Simulation summary

compound & case & functional & remark & result \\
\hline
methylated a-SiO2 (SiOCH model) with 2.8 Si-CH3 and 1.4 OH per nm² & reaction OH* + imidazole → N2C3H3* + H2O, 1.45 nm² supercell & HSE06-D3(BJ)//r2SCAN+rVV10 & not checked against measurements; one patch of a glass that a learned potential made; the slab may have a lower form & reaction energy from the separated reactants to the adsorbed products -0.16 eV; reaction energy including product desorption, relative to the separated reactants 0.35 eV; desorption energy of the gaseous by-product 0.51 eV \\
surface reaction SiF3I(a) → SiF2I(a) + F(a) on the Si termination of hexagonal MoSi2(10-11) & - & optB88-vdW//rev-vdW-DF2 & not checked against measurements & reaction energy E_rxn, non-interacting separate adsorbates -0.56 eV \\
the reaction AlBr* + H* → Al* + HBr* on Mo(111) & - & optB88-vdW//rev-vdW-DF2 & this method puts whole depositions too far uphill & reaction energy E_rxn, non-interacting separate adsorbates 2.01 eV \\
unpassivated Si(100) surface, p(2×2) reconstruction with buckled dimers & etch step (*Si)2(*SiCl)SiCl → the surface without it + SiCl2(g) (SiCl2 leaving, with its neighbour's Cl; once the site has reacted with 1 Cl2), 1.18 nm² surface cell & RPBE//r2SCAN+rVV10 & r2SCAN+rVV10 missed its lab check on desorption; for the first to leave a perfect terrace & ΔE to the separated products 4.18 eV; product desorption energy 1.87 eV \\
elementary step MoO(NH3)Cl3* → MoOCl3* + NH3* on the Mo/N termination of β-Mo2N(001) & - & rev-vdW-DF2 & this method puts whole depositions too far uphill; the program warned about an electronic state & reaction energy E_rxn, non-interacting separate adsorbates -0.12 eV \\
reaction HCl* + O* → OH* + Cl* on Si-terminated TaSi2(10-12) & - & r2SCAN+rVV10//rev-vdW-DF2 & not checked against measurements; the surface itself rearranges & reaction energy E_rxn, non-interacting separate adsorbates -0.97 eV \\
CH3C(O)NCH2* dissociation to CH3C(O)NCH* + H* at the (111) surface of copper & - & RPBE//rev-vdW-DF2 & not checked against measurements & reaction energy E_rxn, non-interacting separate adsorbates 0.80 eV \\
Cu2O(100) with a bridging OH density of 5.6 nm⁻², as a model of the native oxide on Cu & reaction Ru(EtCp)(dmpd) → C14H19Ru* + H* (by C-H scission; Ru(EtCp)(dmpd) = (2,4-dimethylpentadienyl)(ethylcyclopentadienyl)ruthenium), 1.43 nm² supercell & r2SCAN+rVV10 & not checked against measurements & reaction energy from the separated reactants to the adsorbed products -0.05 eV \\
β-Si3N4(0001) with 6.0 × 10¹⁴ NH2/cm² and 6.0 × 10¹⁴ NH/cm² & etch step (*N)2(*NH)SiF + PF5(g) → (*N)2SiF2···*NH(PF4) (PF5 adding across the Si-N back bond (to *NH)), 1.50 nm² surface cell & HSE06-D3(BJ)//r2SCAN+rVV10 & not checked against measurements; other bonds change too & product energy minus the sum of the isolated reactant energies 3.88 eV \\
reaction Al(CH3CH(CH2)CH3)2(CH3CH(CH3)O)* → Al(CH3CH(CH2)CH3)2* + CH3CH(CH3)O* on Al-terminated Al3Ti(110) & - & rev-vdW-DF2 & this method puts whole depositions too far uphill & reaction energy E_rxn, non-interacting separate adsorbates 0.16 eV \\
the reaction CH3C(O)CHCCH2* → CH3CCHCCH2* + O* on Si-terminated PtSi(011) (axes b < a < c) & - & RPBE//rev-vdW-DF2 & not checked against measurements; the surface itself rearranges & reaction energy E_rxn, non-interacting separate adsorbates -0.16 eV \\
surface reaction PH2_ads → PH_ads + H_ads on NiAl(110), Al/Ni termination & - & optB88-vdW//rev-vdW-DF2 & not checked against measurements & reaction energy E_rxn, non-interacting separate adsorbates -0.53 eV \\
Al2SiO5 (amorphous) & reaction Al-O + HF → Al-F + H-O of one molecule with one Al-O bond, single typical site: bond length 1.75 Å, Al under attack with 4 O neighbors, departing O with 3 Al neighbors and angles to the bond of 93° and 146° & rev-vdW-DF2 on r2SCAN+rVV10 geometries & the same calculation in r2SCAN+rVV10 missed its lab check on reaction energies; a learned potential made the glass; other bonds change too; the search is unsure in glasses with a metal & Δ_rE relative to the infinitely separated molecule and glass, negative if exoergic -0.34 eV \\
reaction Ru(dmbd)(CO)* → Ru(dmbd)* + CO* on Ru(0001) & dmbd: 2,3-dimethylbutadiene & r2SCAN+rVV10//rev-vdW-DF2 & this method puts whole depositions too far uphill & reaction energy E_rxn, non-interacting separate adsorbates 0.04 eV \\
surface reaction CH3NCH2_ads → CH3NCH_ads + H_ads on CoSi(100), Co/Si termination & - & optB88-vdW//rev-vdW-DF2 & not checked against measurements & reaction energy E_rxn, non-interacting separate adsorbates 0.32 eV \\
the reaction SiHF3* → SiHF2* + F* on Si-terminated tetragonal WSi2(112) & - & r2SCAN+rVV10//rev-vdW-DF2 & not checked against measurements & reaction energy E_rxn, non-interacting separate adsorbates -0.99 eV \\
clean TiN(100) & reaction MeSO3H → CH3SO2* + HO* (MeSO3H = methanesulfonic acid), 1.16 nm² supercell & optB88-vdW//r2SCAN+rVV10 & not checked against measurements & reaction energy from the separated reactants to the adsorbed products -4.04 eV \\
Rh(C2H4)(CO)2* fragmentation step giving Rh(CO)2* + C2H4* on an Rh(111) slab & - & RPBE//rev-vdW-DF2 & this method puts whole depositions too far uphill & reaction energy E_rxn, non-interacting separate adsorbates 0.36 eV \\
phosphosilicate glass with one P to eight Si (modelled as Si32P4O74) & reaction Si-O + NH3 → Si-NH2 + H-O of one molecule with one Si-O bond, mean over 3 typical bonds & PBE0-D3(BJ) on r2SCAN+rVV10 geometries & the same calculation in r2SCAN+rVV10 missed its lab check on reaction energies; the glass is a bond-switching model; at some sites the attacked bond doesn't fully break & Δ_rE relative to the infinitely separated molecule and glass, negative if exoergic 0.81 eV \\
amorphous Al2O3 with 7.2 OH per nm² & reaction MoCl5 → MoCl4* + Cl* at a full inhibitor layer of 1-octanethiol (bound by OctSH + OH* → C8H17S* + H2O; 4.5 per nm²), less one molecule per cell,, 1.11 nm² cell & r2SCAN+rVV10 & not checked against measurements; a product has no bond to the surface, and might desorb; a surface atom is drawn up, over an unknown barrier; one patch of a glass that a learned potential made; the slab has a lower form & reaction energy from the separated reactants to the adsorbed products -0.64 eV \\
reaction C2H4* → 2 CH2* on Ni-terminated δ-Ni2Si(100) (axes b < a < c) & - & r2SCAN+rVV10//rev-vdW-DF2 & not checked against measurements & reaction energy E_rxn, non-interacting separate adsorbates 0.94 eV \\
surface reaction Ir(cyclo[CCHCHCHCH])(C2H4)2(ads) → Ir(C2H4)2(ads) + cyclo[CCHCHCHCH](ads) on IrAl(110) with Al/Ir termination & - & r2SCAN+rVV10//rev-vdW-DF2 & this method puts whole depositions too far uphill & reaction energy E_rxn, non-interacting separate adsorbates 0.56 eV \\
reaction CHNH2* → CHNH* + H* on Si-terminated ZrSi2(021) (axes c < a < b) & - & rev-vdW-DF2 & not checked against measurements & reaction energy E_rxn, non-interacting separate adsorbates -0.26 eV \\
amorphous Ta2O5 surface with an OH density of 4.7 nm⁻² & reaction [C2H5O]* + Ru(EtCp)2 → EtCp* + [C2H5O]Ru(EtCp) (Ru(EtCp)2 = bis(ethylcyclopentadienyl)ruthenium) at a full inhibitor layer of ethanol (bound by EtOH + OH* → C2H5O* + H2O; 4.7 per nm²), less one molecule per cell,, 1.27 nm² supercell & optB88-vdW//r2SCAN+rVV10 & not checked against measurements; one patch of a glass that a learned potential made; the slab has a lower form & reaction energy including product desorption, relative to the separated reactants 2.43 eV \\
the reaction H2* → 2 H* on Al-terminated θ-CuAl2(001) precovered with 2.7 (Cp) per nm² & 1.83 nm² cell & RPBE//rev-vdW-DF2 & not checked against measurements & reaction energy E_rxn, non-interacting separate adsorbates 0.20 eV \\
the reaction Ta(NH2)I5* + H* → Ta(NH2)I4* + HI* on N-terminated ε-TaN(10-11) & - & RPBE//rev-vdW-DF2 & this method puts whole depositions too far uphill & reaction energy E_rxn, non-interacting separate adsorbates -0.57 eV \\
the reaction NH* → H* + N* on Ir(211) & - & r2SCAN+rVV10//rev-vdW-DF2 & not checked against measurements & reaction energy E_rxn, non-interacting separate adsorbates -0.24 eV \\
the reaction SiCl3CH2CHCH2* → CH2CHCH2* + SiCl3* on Si-terminated NiSi2(111) & - & r2SCAN+rVV10//rev-vdW-DF2 & not checked against measurements & reaction energy E_rxn, non-interacting separate adsorbates -0.43 eV \\
amorphous TiO2 surface with an OH density of 4.1 nm⁻² & reaction [C2H5O]* + HfCl4 → Cl* + [C2H5O]HfCl3 at a full inhibitor layer of ethanol (bound by EtOH + OH* → C2H5O* + H2O; 4.1 per nm²), less one molecule per cell,, 1.46 nm² supercell & ωB97M-V//r2SCAN+rVV10 & not checked against measurements; one patch of a glass that a learned potential made & reaction energy including product desorption, relative to the separated reactants -0.09 eV \\
clean Co(0001) & reaction HfCl4 → HfCl3* + Cl* at a full inhibitor layer of ethanol (bound by EtOH → C2H5O* + ½ H2; 5.4 per nm²), less one molecule per cell,, 1.47 nm² supercell & r2SCAN+rVV10 & not checked against measurements; the inhibitors move aside, over an unknown barrier; the reference layer relaxed to a lower form & reaction energy from the separated reactants to the adsorbed products -1.54 eV \\
the reaction CH3CH(CH2)CH3* → CH3C(CH2)CH3* + H* on Al-terminated RuAl(100) & - & rev-vdW-DF2 & not checked against measurements & reaction energy E_rxn, non-interacting separate adsorbates 0.45 eV \\
reaction AlH2(Cp)* → AlH(Cp)* + H* on Al-terminated γ-TiAl(110) & - & r2SCAN+rVV10//rev-vdW-DF2 & this method puts whole depositions too far uphill; a bond is so stretched that an adsorbate may be little more than its pieces; the slab's lower magnetic state isn't used & reaction energy E_rxn, non-interacting separate adsorbates -0.36 eV \\